DFT results

Q: What does r²SCAN-D4//ωB97X-D3(BJ) give for the fragmentation of an isolated GeH(CF₃) molecule into GeH⁻ and CF₃ upon electron attachment (remark: not checked against measurements)?
A: The 0 K thermochemical limit for the reaction is 1.15 eV.

Q: What does HSE06 give for the Asᵢ defect in cubic Sc₂O₃ (remark: a lower state may be missing; a further charge may be stable; this method missed its lab check)?
A: The highest thermodynamically stable charge state is 5 e.

Q: What does HISS give for a Si dangling bond (backed by three Si, a centre of the Pb family) near the interface of Si₄O₅N₂ on (001) silicon (0.9 Å into the Si from interface 1, total charge 0, reaction: Si• + H2 → Si-H + H) (remark: one path at one site in one model; the released atom ends up bonded, not free; the same calculation in HSE06 missed its lab check)?
A: The activation energy of the reverse reaction is 0.42 eV.

Task: estimate the RPBE ΔSCF on r²SCAN+rVV10 geometries result for a C atom (bonded to 3 H and C) of intact adsorbed Pt(MeCp)Me3 on bare C54-TiSi2(001) (coverage 0.64 per nm²) (remark: not checked against measurements; the thin slab distorts; the surface is metastable, as it has a lower form; partly dissociated, with a bond stretched by over 18%; at best metastable, as a reacted form is lower).
Answer: core-level C 1s binding-energy shift (relative to C bonded to 3 H and C in gaseous Pt(MeCp)Me3, after adding the adsorbate-free surface's work function) -1.93 eV

Task: estimate the ωB97M-V/SMD//B3LYP-D4 result for the aqueous cleavage of the Si-N bond of Si(OH)3-NH2 (a cluster model of silicon nitride) by water (helped by NH4⁺) (3 further explicit waters, etchant at 1 mol/L, associative path) (remark: this method missed its lab check; ωB97M-V's Si-N barriers are far below those from measured etch rates).
Answer: gas-phase electronic contribution to the activation free energy at 25 °C -60.2 kJ mol⁻¹, implicit solvation contribution to the free energy barrier at 25 °C 34.0 kJ mol⁻¹, zero-point correction to the Gibbs free energy barrier at 25 °C 8.6 kJ mol⁻¹, thermal enthalpy component of the free energy barrier at 25 °C -4.1 kJ mol⁻¹ and entropic contribution (−TΔS‡) to the Gibbs free energy of activation at 25 °C 59.5 kJ mol⁻¹

Q: What does PBEsol ΔSCF on r²SCAN+rVV10 geometries give for a C atom (in C5MoO5; bonded to O and Mo; C-O 1.15 Å, C-Mo 1.96 Å) of the adsorbed product of the step Mo(CO)6 → Mo(CO)5* + CO on (101)-oriented α-cristobalite SiO₂ with a single-silanol surface concentration of 4.9 × 10¹⁴ cm⁻² (adsorbed at an areal density of 0.61/nm²) (remark: its lab check passed, but had no case like this; the product may have lower forms)?
A: The EB(C 1s) (adsorbate-free surface E_vac = 0, calibrated to one experimental line) is 291.80 eV.

Q: What does ωB97X-D3(BJ) give for the product complex of the gas-phase reaction MoOF4 + Si(OH)3(Si(OH)3) → MoO(Si(OH)3)F3 + SiF(OH)3 (singlet; second reactant: a molecular model of an oxygen vacancy, which is an Si-Si bond; surface modeled: silica)?
A: The length of the Mo–F bond that is cleaved in the reaction is 4.04 angstrom, the Mayer bond order of the Mo–F bond broken in the reaction is 0.00, the scissile Si–Si bond distance is 4.07 angstrom, the Mayer BO for the Si-Si bond that undergoes cleavage is 0.00, the d(Mo–Si) for the bond formed by the reaction is 2.57 angstrom and the MBO of the Mo–Si bond that forms in the reaction is 0.84.

Task: estimate the r²SCAN+rVV10 result for the ligand transfer O* + COCl2 → O-COCl* + Cl*, which hands Cl to a top Al atom (originally bonded to 3 O) on clean α-Al₂O₃(0001) (1.37 nm² supercell).
Answer: zero-point correction to the activation barrier from the adsorbed state -0.04 eV, zero-point contribution to the energy of the transition state above the separated reactants 0.00 eV, zero-point energy correction to the pre-reaction adsorption energy 0.04 eV and zero-point contribution to the reaction energy, referenced to the separated reactants and taken to the product 0.04 eV